Within r2SCAN meta-GGA, Cl on the Cu site at the (101)[010] symmetric tilt grain boundary in θ-CuAl$_2$ (energetically preferred site, 0.92 nm² of boundary area per solute atom) (remark: a lower structure of the clean boundary exists) is found to have a solute-to-nearest-Al distance for the Cl solute of 2.22 angstrom, a Q$_{Bader}$(Cl solute) of -1.12 e and a Cl solute Voronoi volume of 18.2 Å3.

Cl substituting for Al at the coincidence interface of Al-terminated θ-CuAl2(001) with TiN(001) (most stable site, solute coverage 1 atom per 0.72 nm², 1:4 coincidence cell, 0° rotation, TiN strained 0.3% and 0.3%) was studied in r2SCAN meta-GGA (remark: an idealized interface, with no sites tried inside the TiN), where its solute-to-nearest-Al distance for the Cl solute equals 2.53 angstrom, its solute-to-nearest-Ti distance for the Cl solute equals 2.58 angstrom, its solute-to-nearest-Cu distance for the Cl solute equals 2.80 angstrom, its solute-to-nearest-N distance for the Cl solute equals 2.80 angstrom, its Q$_{Bader}$(Cl solute) equals -0.93 e and its Cl solute Voronoi volume equals 18.7 Å3.